Computed values

Calculations on Ta$_2$W$_2$Al (I4/mmm) (at the lattice parameters of Ta$_2$W$_2$Cu) with HSE yield a lowest Γ-point phonon frequency excluding acoustic modes (imaginary reported as negative) of 101.8 cm⁻¹.

With r²SCAN, we obtain for BaLaTe$_2$ (R$\bar{3}$m) ((0001) biaxial strain, ε = +2%) a lowest Γ-point phonon frequency excluding acoustic modes (imaginary reported as negative) of 81.80 cm⁻¹.

Calculations on Rb2ZnCl2Br2 (I4/mmm) with GGA-PBEsol yield a lowest Γ-point phonon frequency excluding acoustic modes (imaginary reported as negative) of 48.61 cm⁻¹, an average ε$_∞$ of 3.252, a static refractive index n(0) averaged over directions of 1.803 and a birefringence Δn (n$_e$ − n$_o$) of -0.014.

Calculations on B$_4$P$_2$AsSb (P$\bar{4}$m2) with GFN1-xTB (tight binding) yield a lowest Γ-point phonon frequency excluding acoustic modes (imaginary reported as negative) of 103.5 cm⁻¹.

Calculations on Cs$_2$HgClBr$_3$ (Immm) ((100) biaxial strain, ε = +1%) with GGA-PBEsol yield a lowest Γ-point phonon frequency excluding acoustic modes (imaginary reported as negative) of 27.42 cm⁻¹, an average ε$_∞$ of 3.768 and a static refractive index n(0) averaged over directions of 1.941.

With GGA-PBEsol, we obtain for PdSi$_2$ (Fm$\bar{3}$m) a lowest Γ-point phonon frequency excluding acoustic modes (imaginary reported as negative) of 249.2 cm⁻¹.

Calculations on LaInS2 (R3m) with PET-OMAD-S (machine-learned potential) yield a lowest Γ-point phonon frequency excluding acoustic modes (imaginary reported as negative) of 39.19 cm⁻¹.

Calculations on CaSnSe2 (R-3m) with r²SCAN yield a lowest Γ-point phonon frequency excluding acoustic modes (imaginary reported as negative) of 50.40 cm⁻¹.

Measurements on SrSiO3 (monoclinic) find a refractive index of 1.599 (at 589 nm, smaller of two listed indices). With r²SCAN+D4, we obtain for cubic perovskite strontium metasilicate a lowest Γ-point phonon frequency excluding acoustic modes (imaginary reported as negative) of 257.7 cm⁻¹, an average ε$_∞$ of 3.666, a static refractive index n(0) averaged over directions of 1.915 and a birefringence Δn (n$_e$ − n$_o$) of 0.000.

Calculations on Pb$_2$S$_3$ (R$\bar{3}$m) with r²SCAN+rVV10 yield a lowest Γ-point phonon frequency excluding acoustic modes (imaginary reported as negative) of 37.13 cm⁻¹.

With r²SCAN, we obtain for PdIn (P63/mmc) a lowest Γ-point phonon frequency excluding acoustic modes (imaginary reported as negative) of 122.1 cm⁻¹.

Calculations on CdHg$_4$S$_3$Te$_2$ (R3m) with N12 yield a lowest Γ-point phonon frequency excluding acoustic modes (imaginary reported as negative) of 13.72 cm⁻¹.